First-principles data

compound & case & functional & remark & result \\
\hline
amorphous Al2O3 & Tl on Al's site, mean over sites & HSE06 & this method missed its lab check; a learned potential made the glass; only 2 of 6 sites gave a value & vertical level above valence band (charge +1 to 0) 1.88 eV; vertical level below conduction band (charge +1 to 0) 3.67 eV \\
amorphous Si3N4 & Ge on Si's site, mean over sites & HSE06 & this method missed its lab check in oxides; a learned potential made the glass; only 1 of 6 sites gave a value & vertical level above valence band (charge 0 to +1) -0.28 eV; vertical level below conduction band (charge 0 to +1) 4.19 eV; vertical level above valence band (charge -1 to 0) 1.56 eV; vertical level below conduction band (charge -1 to 0) 2.55 eV; vertical level above valence band (charge -1 to -2) 4.31 eV; vertical level below conduction band (charge -1 to -2) -0.20 eV \\
non-crystalline Ta$_{28.57}$O$_{71.43}$ (at.%) & Re-on-Ta substitution, mean across sites & HSE06 & this method missed its lab check; a learned potential made the glass & vertical level above valence band (charge -2 to -1) 2.94 eV; vertical level below conduction band (charge -2 to -1) 1.94 eV \\